Calculated properties

compound; symmetry; functional; remark; computed band gap Eg [eV]; lab value
Be2SiON2; Cmc21; hybrid DFT (HSE06); -; 7.1; -
orthorhombic Fe3GaO6; Pna21, orthorhombic; hybrid DFT (HSE06); -; 3.2; -
triclinic Ni2TiO5; P-1, triclinic; r²SCAN+U; -; 0.9; -
monoclinic YMnTe3; P2/m, monoclinic; HSE06+D3; -; 0.6; -
tetragonal KAg5Te3; P42/mnm, tetragonal; hybrid DFT (HSE06); -; 0.2; -
zincblende CuCl; -; DFT (r2SCAN); -; 1.0; band gap = 3.35 eV
rhombohedral Ag12CuAu3Te6S2; R32, rhombohedral; r²SCAN+rVV10; -; 0.4; -
monoclinic AlGe3N5; C2/m, monoclinic; DFT (r2SCAN); -; 1.7; -
orthorhombic TiGeRuO6; Cmm2, orthorhombic; DFT (r2SCAN); -; 0.0; -
monoclinic HoMnPS; C2/m, monoclinic; r²SCAN+rVV10; 4f levels left out; 0.4; -
Cd2TaN3; Cmc21; B3LYP; -; 2.6; -
orthorhombic BaS3O9; Imm2, orthorhombic; GW (G0W0 from r²SCAN); -; 6.9; -